According to r2SCAN, Rh₃PdB₂ (space group Pm, #6) has a Rh 4d orbital occupancy per atom of 8.2, a barycentre of the filled part of the Rh 4d band referenced to the Fermi energy of -2.69 eV, a Pd 4d orbital occupancy per atom of 9.1, a barycentre of the filled part of the Pd 4d band referenced to the Fermi energy of -3.29 eV, a B 2p orbital occupancy per atom of 2.3 and a barycentre of the filled part of the B 2p band referenced to the Fermi energy of -4.43 eV.